Simulation summary

With BEEF-vdW on rev-vdW-DF2 geometries, we obtain for an ordered monolayer of the phosphonic acid C11H23O3P (R-PO(OH)2 → RPO3H* + ½ H2, R = undec-10-enyl) on Ir(111) (clean surface) (remark: this kind of calculation missed its lab check) a surface coverage that minimizes the energy per molecule (out of 3.93, 4.49 and 5.24) of 3.93 molecules/nm².
With r2SCAN+rVV10, we obtain for the reaction Zn(C2H5)2(g) → ZnC2H5* + C2H5* (dissociative adsorption; ZnC2H5 goes to the Sb atom and C2H5 to the Ga atom) at two bonded surface atoms (bare Ga and bare Sb) on clean GaSb(110) (1.58 nm² cell) a d(Zn–Sb) at the TS (bond formed) of 2.78 angstrom, a d(C–Ga) at the TS (bond formed) of 2.17 angstrom, a transition-state interatomic distance of the Zn–C bond broken in the reaction of 2.27 angstrom and a minimum possible magnitude of the imaginary frequency at the saddle point of 35 1/cm.
With optB88-vdW//rev-vdW-DF2, we obtain for Mo((CH3)3CN)2(N(CH3)2)2 adsorbed on Si-terminated tetragonal MoSi2(112) precovered with 4.8 Cl per nm² (1.65 nm² cell) (remark: the same calculation in rev-vdW-DF2 missed its lab check on clean surfaces; the surface itself rearranges; the layer rearranges into a higher form than its reference, and a lower one may exist) a ΔE_ads (negative for stable adsorption) of -1.87 eV.
Calculations on F at a vacancy trap site in hexagonal zirconium (space group P6_3/mmc, no. 194) (vacancies in equilibrium, under 1 bar of F2, if no compound forms) with RPBE on rescaled r2SCAN geometries (remark: not checked against measurements; beyond the dilute limit, so only a formal value) yield a log₁₀ solubility of F (F/host atomic ratio) at 100 °C of 21.4, a log₁₀ solubility of F (F/host atomic ratio) at 400 °C of 10.4 and a log₁₀ solubility of F (F/host atomic ratio) at 800 °C of 5.4.
Calculations on a Zn atom (bonded to 4 O at 1.87 to 1.98 Å) in amorphous Ga-Zn oxide (Ga:Zn = 1:1) (defect-free, quenched sample 5) with r2SCAN with semicore states (remark: such values missed their lab check; a learned potential made the glass) yield a ⁶⁷Zn quadrupole coupling C_Q (eQV_zz/h) of 26.4 MHz.
Calculations on vacancy-mediated migration of palladium in hexagonal niobium disilicide (space group P6_222, no. 180) (on Si's site, paired with a vacancy of Si) with r2SCAN yield a Bader charge of Pd in the lowest-energy configuration of -0.70 e, a magnetic moment of Pd in the lowest-energy state of 0 Bohr magnetons, a relaxation volume in the lowest-energy state of 1.6 Å^3, a shortest Pd-Si distance in the lowest-energy state of 2.55 angstrom and a shortest Pd-Nb distance in the lowest-energy state of 2.60 angstrom.
Calculations on a fluorine–nitrogen defect pair (F_i–N_O) in monoclinic zirconium oxide (space group P2_1/c, no. 14) (charge -1, spin 1/2, on the O site with 3 Zr at a mean 2.09 Å, about C1 symmetry, nucleus: Zr with 6 O at 2.05 to 2.32 Å and 1 N at 2.18 Å, 2.18 Å from the atom with the most spin) with DD-PBE0 on HSE06 geometries (remark: this charge is never the stable one; the isotropic part lacks core polarization) yield a ⁹¹Zr dipolar hyperfine term T (A∥ = a_iso + 2T) of 0.44 MHz.
Calculations on an ordered monolayer of the thiol C7H8S (R-SH → RS* + ½ H2, R = benzyl) on Al(111) (clean surface) (4.15 molecules per nm², 2 per cell) with r2SCAN+rVV10 on rev-vdW-DF2 geometries (remark: this kind of calculation missed its lab check; such changes were mostly too negative; a thicker slab binds a little more weakly) yield a coating-induced work function change of -0.83 eV.
With PBEsol ΔSCF on r2SCAN+rVV10 geometries, we obtain for a Si atom (bonded to 3 H and Si, and to O of the surface) of intact adsorbed Si2H6 on bare monoclinic HfO2(-111) (coverage 0.76 per nm²) (remark: its lab check passed, but had no case like this; at best metastable, as a reacted form is lower) a Si 2p3/2 binding energy (referenced to the vacuum level of the adsorbate-free surface, calibrated to one measured line) of 105.77 eV.
With rev-vdW-DF2, we obtain for SiH2I2* → SiHI2* + H* on the Ni-terminated (100) surface of δ-Ni2Si (b < a < c setting) with 2.9 PF3/nm² preadsorbed (1.05 nm² cell) (remark: this method missed its lab check on clean surfaces' barriers; the layer rearranges into a higher form than its reference, and a lower one may exist) a transition-state energy relative to the separately adsorbed products of 0.35 eV, an E_TS relative to the gas-phase reactant of -2.17 eV and a TS energy shift, covered minus clean surface, gas-referenced of 0.29 eV.
Calculations on Ba on Zr's site in HfZrO4 (space group P21) (an ordered alloy) with r2SCAN yield a Bader charge on Ba for defect charge state q = 0 of 1.55 e and a Bader charge on Ba for defect charge state q = -2 of 1.53 e.
Calculations on a Ga atom (bonded to 4 O; 3.85 Å from the defect) at interstitial H (charge -1; as a hydroxyl; nearest metals Ga at 2.3 Å, Ga at 2.6 Å, Zn at 2.6 Å, Ga at 2.7 Å and In at 2.9 Å) in amorphous 3:2:1 indium-gallium-zinc oxide with HSE06 on r2SCAN geometries (remark: such values missed their lab check; a learned potential made the glass; it may ionize in a larger cell; metals trap two of the electrons, and in HSE06 such forms are almost never as stable as charge +1) yield a ⁷¹Ga NMR quadrupolar coupling parameter C_Q of 12.1 MHz.